First-principles data

Q: What does r2SCAN+rVV10 give for a (111)-oriented surface of rock-salt yttrium monotelluride [Fm-3m] (terminated by Y over Te)?
A: The work function is 3.67 eV.

Task: estimate the r2SCAN result for a (100)-oriented surface of ZrVSi [P4/nmm] (terminated by ZrVSi over ZrVSi).
Answer: work function 3.83 eV

Q: What does r2SCAN give for a (10-10)-oriented surface of LaTiGe$_3$ [P6$_3$/mmc] (terminated by Ge over La)?
A: The work function is 4.09 eV.

Task: estimate the r2SCAN result for a (02-21)-oriented surface of LaFe$_{12}$B$_6$ [R-3m] (terminated by 2 Fe over Fe$_2$B).
Answer: work function 4.52 eV

Task: estimate the r2SCAN result for a (10-11)-oriented surface of MnSn [P6/mmm] (terminated by 2 Mn over Sn).
Answer: work function 3.99 eV

Task: estimate the r2SCAN result for a (10-11)-oriented surface of SrNi$_3$Ge$_2$ [P6$_3$/mmc] (terminated by Ni over SrNi (out of SrNiGe) and Ge).
Answer: work function 3.23 eV

Task: estimate the r2SCAN result for the (101) surface of Ni3Sn2 [Pnma] (ending in NiSn over 2 Ni).
Answer: work function 4.59 eV

Task: estimate the r2SCAN result for a (100)-oriented surface of V$_7$Al$_{45}$ [C2/m] (terminated by half a plane of V over Al).
Answer: work function 4.06 eV

Task: estimate the r2SCAN result for a (101)-oriented surface of Ag$_2$AuSiS$_4$ [I-42m] (terminated by half a plane of Au over S).
Answer: work function 6.03 eV

Q: What does r2SCAN give for a (100)-oriented surface of Mn$_2$As (dimanganese arsenide) [P4/nmm] (terminated by Mn$_2$As over Mn$_2$As)?
A: The work function is 4.38 eV.

Task: estimate the r2SCAN result for the (111) surface of ZrRuRhAl [F-43m] (ending in Rh over Al).
Answer: work function 4.58 eV

Q: What does r2SCAN give for the perovskite-type TmRh3B(110) surface (top layer TmRhB, then 2 Rh)?
A: The work function is 3.56 eV.

Q: What does r2SCAN give for a (110)-oriented surface of Pt$_3$In$_7$ [Im-3m] (terminated by half a plane of In over Pt)?
A: The work function is 4.13 eV.

Q: What does r2SCAN give for a (001)-oriented surface of ordered W$_{0.75}$Mo$_{0.25}$ [P2/m] (terminated by half a plane of Mo over W)?
A: The work function is 4.28 eV.

Task: estimate the r2SCAN result for a (111)-oriented surface of L21 Cu$_2$MnIn (terminated by Mn over Cu).
Answer: work function 3.56 eV

Task: estimate the r2SCAN result for the (101) surface of ZrTaSb [I4/mmm] (ending in Sb over Ta).
Answer: work function 4.54 eV

Q: What does r2SCAN give for a (100)-oriented surface of Fe$_3$Al$_2$B$_2$ [P2/m] (terminated by Al over Fe and FeAlB)?
A: The work function is 4.35 eV.

Q: What does r2SCAN give for a (100)-oriented surface of Sc$_3$Co$_2$Si$_4$ [C2/m] (terminated by Si over Sc)?
A: The work function is 3.65 eV.

Task: estimate the r2SCAN result for a (100)-oriented surface of L12 YPt$_3$ (terminated by 2 Pt over YPt).
Answer: work function 5.22 eV

Q: What does r2SCAN give for the (110) surface of Fe3Al8 [C2/c] (ending in Al over FeAl)?
A: The work function is 4.13 eV.

Q: What does r2SCAN give for a (010)-oriented surface of YB$_2$C [Pbam] (terminated by B over B and C)?
A: The work function is 4.04 eV.

Q: What does r2SCAN give for a (110)-oriented surface of monoclinic Pt$_3$Si (terminated by Pt$_2$Si over Pt)?
A: The work function is 5.42 eV.

Task: estimate the r2SCAN result for a (101)-oriented surface of MgFeIr$_4$Ga$_2$ [P4/mmm] (terminated by 2 Ir over 2 Ga).
Answer: work function 4.89 eV

Task: estimate the r2SCAN result for a (001)-oriented surface of Y$_2$RuPt [P4/mmm] (terminated by half a plane of Pt over Y).
Answer: work function 3.89 eV